- K2Hf(AsO4)2 [No. 147]: r2SCAN mass density 3.98 g cm⁻³, decomposition energy (negative if stable) -7 meV/atom, cohesion energy 5.01 eV per atom